Computed values

PET-OMAD-S (machine-learned potential) predicts that HgZnCd2Te4 (space group Pmm2) has a shear modulus (Hill average) of 14.81 GPa, a Young's modulus (Hill average) of 39.76 GPa, a highest zone-centre vibration of the computed cell of 175.5 cm⁻¹, an energy of mixing from HgZn3Te4 and HgCd3Te4 in the Pmm2 structure of 4.040 meV/atom, a Poisson's ratio (Hill average) of 0.343 and a longitudinal speed of sound in a polycrystal of 3.118 km/s.
SevenNet-0 (machine-learned potential) predicts that ordered Sr0.5Ca0.5S2 (space group P2/c) has a shear modulus (Hill average) of 8.90 GPa, a Young's modulus (Hill average) of 24.69 GPa, a Poisson's ratio (Hill average) of 0.387, a longitudinal speed of sound in a polycrystal of 4.156 km/s, a transverse speed of sound in a polycrystal of 1.785 km/s and an elastic Debye temperature of 204.4 K.
MACE-MPA-0+D3(BJ) (machine-learned potential) predicts that Sn3S4Se2 (space group P3m1) has a shear modulus (Hill average) of 21.14 GPa, a Young's modulus (Hill average) of 52.82 GPa, an elastic constant C11 of 118.0 GPa, an elastic constant C12 of 40.09 GPa, an elastic constant C13 of 8.27 GPa and an elastic constant C33 of 34.81 GPa.
PET-OMAD-S (machine-learned potential) gives Mg3ZrSc2Pd6 (space group Immm) a shear modulus (Hill average) of 35.99 GPa, a Young's modulus (Hill average) of 97.45 GPa, a Poisson's ratio (Hill average) of 0.354, a longitudinal speed of sound in a polycrystal of 4.635 km/s, a transverse speed of sound in a polycrystal of 2.203 km/s and an elastic Debye temperature of 288.9 K.